Simulation summary

According to r2SCAN+rVV10, the band of the rock of SiH2 bonded to Ge and Si (mixed with the motion of the slab's own bonds; one mode per cell) at the reacting site before the step SiH2* → SiH* + H* (bridging neighbouring atoms of two dimers in one row (Si and Ge)) on otherwise clean Si(001)-(2×1) surface (computational cell 2.4 nm² in area) has an ω_harm of 415 1/cm and a harmonic frequency ω of the deuterated analog (D for H) of 343 1/cm.

At the rev-vdW-DF2 level, the band of the scissor of CH2 bonded to two C (mixed with the antisymmetric deformation of CH3 bonded to C; one mode per cell) at the reacting site after the step O-H* + Si(nPr)Cl3 → O-Si(nPr)Cl2* + HCl on amorphous SiO2 with 4.1 OH per nm² (1.5 nm² cell) (remark: such values missed their lab check in r2SCAN+rVV10; one small patch, and a learned potential made the glass; the product may have lower forms) shows an ω_harm of 1435 1/cm.